Computed values

We ran HSE06 on the (110) facet of SrLaAuGe [F4̄3m] (10.6 Å film) (remark: doubtful: it includes the strain energy of another functional's geometry) and found that its specific surface energy is 0.66 J m⁻².
We ran PET-MAD-S 1.6 (machine-learned potential) on the (311) facet of Ag₃Te [Pm3̄m] (7.7 Å film) and found that its specific surface energy is 0.29 J m⁻².
When the (112̄0) facet of LaHfAu₂Ga₂ [P6̄m2] (8.9 Å film) is calculated with HSE12s (remark: doubtful: it includes the strain energy of another functional's geometry), the specific surface energy is 1.47 J m⁻².
We ran r²SCAN+rVV10 on the (001) facet of γ-manganese dioxide [C2/m] (15.0 Å film) (remark: not the ground state) and found that its specific surface energy is 1.20 J m⁻².
When the (100) facet of Mg₇InSn₂ [I4/mmm] (9.6 Å film) is calculated with MS-B86bl (remark: doubtful: it includes the strain energy of another functional's geometry), the specific surface energy is 0.58 J m⁻².
We ran r²SCAN+SOC on the (112̄0) facet of NaZrS₂ [R3̄m] (3.6 Å film) and found that its specific surface energy is 0.74 J m⁻².
We ran r2SCAN on the (001) facet of SmScSi [I4/mmm] (7.8 Å film) (remark: doubtful: it includes the strain energy of another functional's geometry) and found that its specific surface energy is 0.62 J m⁻².
When the (001) surface of Y4CoPd [C2/c] (5.1 Å film) is calculated with LDA (remark: doubtful: it includes the strain energy of another functional's geometry), the specific surface energy is 1.24 J m⁻².
When the (100) facet of YRh₂B₂C [I4/mmm] (5.6 Å film) is calculated with HISS+SOC (remark: doubtful: it includes the strain energy of another functional's geometry), the specific surface energy is 2.15 J m⁻².
We ran r2SCAN on the (001) facet of tungsten digermanide (WGe₂) [Pnma] (12.8 Å film) and found that its specific surface energy is 2.55 J m⁻².
When the (10-10) surface of LaNiIn [P-62m] (19.2 Å film) is calculated with PET-OMat-S (machine-learned potential), the specific surface energy is 0.92 J m⁻².
We ran r2SCAN on the (110) facet of Rh₈In [I4/mmm] (11.5 Å film) and found that its specific surface energy is 2.50 J m⁻².
When the (010) facet of AuCu₄ [Immm] (5.3 Å film) is calculated with r2SCAN, the specific surface energy is 1.55 J m⁻². When Cu0.8Au0.2 (alloy) is measured, the mean surface energy is 1.16 J/m² (1123 K).
When the (010) surface of Ge9C [Cm] (5.8 Å film) is calculated with PBEsol, the specific surface energy is 0.96 J m⁻².
When the (100) facet of matlockite-type yttrium oxychloride (7.7 Å film) is calculated with optB88-vdW (remark: doubtful: it includes the strain energy of another functional's geometry), the specific surface energy is 0.97 J m⁻².
We ran LDA on the (110) surface of VNiGa [I4mm] (15.1 Å film) (remark: doubtful: it includes the strain energy of another functional's geometry) and found that its specific surface energy is 2.17 J m⁻².